Simulation summary

Task: estimate the PET-OMat-S (machine-learned potential) result for GaAl3P3Sb (space group Cm) (uniaxially strained by -3% along [010]) (remark: without LO-TO splitting).
Answer: highest-frequency Γ mode without LO–TO splitting 414 cm⁻¹

Q: What does HISS give for Pb6S3Se2Te (space group P3m1) (remark: doubtful)?
A: The electron effective mass m* is 0.30 mₑ.

Q: What does DFT-LDA give for Ge9Si (space group R3m)?
A: The polycrystalline transverse sound velocity is 3.289 km s⁻¹ and the Θ_D (elastic) is 388.2 K.

Task: estimate the HSE06 hybrid DFT result for Pb4GeSn3 (space group Cm).
Answer: mean atomic volume 36.7 Å³/atom

Q: What does DFT (PBEsol) give for BaSrMg4As4 (space group C2/m)?
A: The mean atomic volume is 25.6 Å³/atom.

Task: estimate the PBEsol+D3 result for CaMg2NBi (space group P4/mmm).
Answer: calculated band gap 0.00 eV

Task: estimate the r2SCAN meta-GGA result for Hf4GeC2S (space group P-6m2).
Answer: D(E) averaged from about 0.2 eV below to about 0.2 eV above E_F 0.335 states/eV per atom

Task: estimate the PET-OMat-S (machine-learned potential) result for Ag3Sc2InSe6 (space group C2/m).
Answer: G_H 12.08 GPa, isotropic Young's modulus in the Voigt–Reuss–Hill (VRH) scheme 33.29 GPa, ω_max(Γ) of the simulation cell 262.2 cm⁻¹, alloy formation enthalpy from the R-3m parent compounds AgScSe2 and AgInSe2 13.46 meV/atom, VRH Poisson's ratio 0.378 and aggregate compressional wave velocity V_P 3.505 km s⁻¹

Q: What does DFT (PBEsol) give for LaNiZnGa (space group R3m)?
A: The D(E) averaged from about 0.2 eV below to about 0.2 eV above E_F is 0.813 states/eV per atom, the avg. Fermi velocity v_F is 3.184 10⁵ m/s, the G_H is 27.95 GPa, the isotropic Young's modulus in the Voigt–Reuss–Hill (VRH) scheme is 75.27 GPa, the elastic stiffness coefficient c11 is 141.0 GPa and the elastic stiffness coefficient c12 is 68.60 GPa.

Task: estimate the HSE06 hybrid DFT result for KMg2Cd2P3 (space group R-3m).
Answer: calculated band gap 1.39 eV

Q: What does r2SCAN meta-GGA give for MgY2ScN (space group P4/mmm)?
A: The a is 4.953 angstrom, the length of lattice vector c is 4.399 angstrom, the density is 4.016 g cm⁻³ and the mean nearest-neighbor separation is 2.533 angstrom.

Task: estimate the r²SCAN+SOC result for La5TiIn2N2 (space group I4/mmm) (remark: doubtful: the average over energy may be far from the value at the Fermi level itself, and can even change the other way).
Answer: D(E) averaged from about 0.2 eV below to about 0.2 eV above E_F 0.576 states/eV per atom